Compound, System, Functional, Remark, Result
gas-phase dissociative ionization e⁻ + RhCp(chd) → RhCp⁺ + chd + 2 e⁻, "chd: 1,3-cyclohexadiene", ωB97M-V//ωB97X-D3(BJ), not checked against measurements, thermochemical threshold energy at 0 K 9.68 eV
"F atom transfer from adsorbed Al(C2H5)F2 to the Al-terminated Al3Ti(110) surface, leaving Al(C2H5)F*", -, r2SCAN+rVV10//rev-vdW-DF2, the same calculation in rev-vdW-DF2 missed its lab check, activation barrier from the adsorbed reactant 0.67 eV; energy of the transition state relative to the gas-phase reactant -1.51 eV